Simulation summary

Formula & Symmetry & System & Theory & Remark & Result \\
\hline
intermediate in the aqueous cleavage of the Si-O bond of Si(OH)-O at a bridgehead of the cage Si(OSiH2O)3SiH (a cluster model of SiO2) by water & - & 3 further explicit waters, in pure water, associative path; at this point: adduct & B3LYP-D4/C-PCM & - & Si-O distance (bond to the leaving group) 1.731 Å \\
non-crystalline HfO₂ with 6.7 F atoms per square nanometre & - & ligand transfer F* + SiHCl(CH3)2 → H* + SiFCl(CH3)2, which hands H to a top Hf atom (originally bonded to 5 F and 1 O), cell area 1.19 nm² & ωB97M-V//r²SCAN+rVV10 & r2SCAN+rVV10 missed its lab check on barriers; a higher saddle may lie on the way; one patch of a glass that a learned potential made; the barrier may be largely the molecule's release from another site; the surface is metastable, as it has a lower form & activation barrier (from the adsorbed state) 1.50 eV; transition-state energy (relative to the separated reactants) 0.42 eV; reverse barrier (from the adsorbed products) 0.23 eV; overall barrier (largest rise from any state to a later one, desorption included) 1.76 eV \\
dissociation of adsorbed CH₂CH₂I into adsorbed CH₂CHI and H on Ir(111) & - & - & rev-vdW-DF2 & - & C-H distance in the transition state (breaking bond) 1.86 Å; magnitude of the transition state's imaginary frequency (rigid slab) 529 cm-1; net Bader charge on the adsorbate in the transition state 0.17 e; zero-point correction to the forward barrier -0.19 eV \\
CaMgPd & Pnma, No. 62 & DFT-r2SCAN optimised structure, b_0 < a_0 < c_0 & LAK & - & ballistic conductance per area (across the (001) plane) 0.421 ×10¹⁵ S/m²; ballistic conductance per area (across the (100) plane) 0.448 ×10¹⁵ S/m²; ballistic conductance per area (across the (010) plane) 0.467 ×10¹⁵ S/m²; ballistic conductance per area (across the (110) plane) 0.502 ×10¹⁵ S/m²; ballistic conductance per area (across the (101) plane) 0.435 ×10¹⁵ S/m²; ballistic conductance per area (across the (011) plane) 0.477 ×10¹⁵ S/m² \\
reaction Ti(N(CH3)2)(NH3)(Cp)* → Ti(NH3)(Cp)* + N(CH3)2* on N/Ti-terminated TiN(100) & - & - & optB88-vdW//rev-vdW-DF2 & this method puts whole depositions too far uphill & reaction energy (each species adsorbed separately) 0.93 eV \\
silanol-terminated alpha-cristobalite SiO₂ (101) surface, 4.9 OH nm⁻², all single silanols & - & etch step (*NH)2(*O)SiF + HF(g) + HF(g) → (*NH)(*O)SiF2···*NH2 + HF(g) (HF adding across the Si-N back bond, with a second HF as the proton's relay; NH in place of two of the site's O neighbours), cell area 1.63 nm² & HSE06-D3(BJ)//r²SCAN+rVV10 & r2SCAN+rVV10 missed its lab check on barriers; a higher saddle may lie on the way; the saddle covers only a later part of the step; the saddle covers only part of the step & reverse barrier (from the adsorbed products) 0.37 eV \\
H-precovered 4H-SiC(0001) surface with bilayer steps, bare only where the reaction needs open sites & - & reaction AlCl3(g) → AlCl2* + Cl* (dissociative adsorption; AlCl2 goes to the C atom and Cl to the Si atom) at an atom of a step's edge and the lower terrace's nearest (bare C and bare Si), surface supercell of 2.62 nm² & r²SCAN+rVV10 & - & zero-point correction to the adsorption energy before reaction 0.07 eV \\
the gas-phase dissociative electron attachment e⁻ + SiCl4(NHMe2) → SiCl3(NHMe2)⁻ (as loosely held pieces) + Cl & - & - & B2GP-PLYP-D3(BJ)//ωB97X-D3(BJ) & not checked against measurements & thermochemical threshold energy at 0 K 1.48 eV \\